We ran HSE06 on a (0001)-oriented RhAl3 surface (#194) (d_slab = 11.6 Å) and found that its work function is 3.95 eV.
We ran optB88-vdW on a (100)-oriented ScAl2Si surface (#119) (d_slab = 9.7 Å) and found that its work function is 3.97 eV.
We ran LDA on a (10-10) film of CrGe (about 12 Å thick, with Pb for the outermost Ge) (remark: doubtful) and found that its work function is 4.39 eV.
When a (110)-oriented Nb3Ir4Zn surface (#123) (d_slab = 10.1 Å) is calculated with r2SCAN, the work function is 4.49 eV.
When a (11-20)-oriented VGe2 surface (#180) (d_slab = 6.3 Å) is calculated with LDA, the work function is 4.42 eV.
We ran PBEsol on a (11-20)-oriented Ru5Co3 surface (#156) (d_slab = 4.0 Å) and found that its work function is 4.48 eV.
We ran HSE06 on a (110)-oriented Mo3Cr4 surface (#139) (d_slab = 8.4 Å) and found that its work function is 4.74 eV.
We ran WC on a (100)-oriented Ag2GaAl6 surface (#12) (d_slab = 12.7 Å) and found that its work function is 4.03 eV.
We ran r2SCAN on a (110)-oriented Nb2CrRu surface (#123) (d_slab = 6.6 Å) and found that its work function is 4.41 eV.
When a (10-10)-oriented Zr2V3Pt surface (#194) (d_slab = 13.2 Å) is calculated with vdW-DF3-opt1, the work function is 3.85 eV.
We ran optPBE-vdW on a (100)-oriented Ca2Rh2Sb surface (#15) (d_slab = 19.2 Å) and found that its work function is 3.53 eV.
When a (010)-oriented Zr3MoC2N2 surface (#8) (d_slab = 8.0 Å) is calculated with r2SCAN+SOC, the work function is 3.03 eV.
When the (11-20) surface of PdAuSnBi (P3m1) (6.4 Å film) is calculated with BLYP, the work function is 3.92 eV.
When a (0001)-oriented Mo3InS3 surface (#176) (d_slab = 8.8 Å) is calculated with SCAN+rVV10, the work function is 4.62 eV.
We ran r2SCAN+SOC on a (001)-oriented MgY6Ru5 surface (#71) (d_slab = 21.6 Å) and found that its work function is 3.47 eV.
We ran PBEsol on a (001)-oriented Au6Ag5In surface (#71) (d_slab = 18.2 Å) and found that its work function is 4.70 eV.
We ran r2SCAN on a (0001)-oriented Ta3W surface (#166) (d_slab = 3.8 Å) and found that its work function is 3.79 eV.
We ran HSE06 on the (110) surface of RhNi3Si2 (Pmc21) (9.6 Å film) and found that its work function is 4.62 eV.
When a (101)-oriented ordered LaGa0.8Al0.2 surface (#123) (d_slab = 3.6 Å) is calculated with PBEsol, the work function is 3.12 eV.
When a (100)-oriented W3Al8 surface (#12) (d_slab = 13.4 Å) is calculated with EV93, the work function is 3.86 eV.
We ran HSE06 on a (001)-oriented ScPtAl surface (#62) (d_slab = 3.8 Å) and found that its work function is 3.13 eV.
We ran r2SCAN+SOC on a (100)-oriented Hf5CN4 surface (#12) (d_slab = 4.6 Å) and found that its work function is 4.30 eV.
We ran rMS-RPBEl on a (100)-oriented CaMnNiP2 surface (#119) (d_slab = 7.5 Å) (remark: doubtful) and found that its work function is 3.69 eV.
When a (001)-oriented Pt2AuZn6 surface (#12) (d_slab = 15.7 Å) is calculated with HSE06 (remark: doubtful), the work function is 3.86 eV.